Simulation summary

Calculations on Se substituting for Br in VBr2I (space group Cmcm) (1 in 16) with r2SCAN+D3(BJ) yield a total spin magnetic moment of the cell of 15 μB and a largest local magnetic moment (spin contribution) of 1.946 μB.
Calculations on La2PdO2 (space group I4/mmm, tetragonal) with mBEEF (remark: doubtful: it includes the strain energy of another functional's geometry) yield an E_form of -2.7 eV/atom.
Calculations on CdZn3Se4 (space group Cm, monoclinic) with DFT (r2SCAN) yield an a-axis lattice constant of 15.16 angstrom, a lattice constant b of 4.072 angstrom and a length of lattice vector c of 7.082 angstrom.
With PET-OMat-S (machine-learned potential), we obtain for Cd2HgZn3Se6 (space group P3m1, trigonal) a second-order elastic constant C44 of 16.73 GPa and a Hill-averaged Poisson ratio of 0.326.
With DFT-PBEsol, we obtain for germanium at the iron position (GeFe) (next to 8 Fe) in D03 Fe3Ga (space group Fm-3m, cubic) (16.7% Ge doping) an electronic DOS in a window of about ±0.4 eV centered on the Fermi energy of 0.921 states/eV per atom, a spin polarization near EF of 21.18 %, a total spin magnetic moment of the cell of 2.61 μB and a largest local magnetic moment (spin contribution) of 2.302 μB.
With hybrid DFT (HSE06), we obtain for the (101) surface of NiAlNO (space group P4/nmm) (15.6 Å film) an electron work function of 4.1 eV.
Calculations on the BaIn2Ga2(100) surface (space group I4/mmm, tetragonal) (film 7.1 angstroms in thickness) with DFT-PBEsol yield an electronic DOS in a window of about ±0.2 eV centered on the Fermi energy of 0.663 states/eV per atom.
Calculations on iridium at the iron position (IrFe) in LiLa2FeO6 (space group R-3, rhombohedral) (substituted fraction x = 1/4) with hybrid DFT (HSE06) (remark: not the ground state) yield an energy of substitution of 1.5 eV.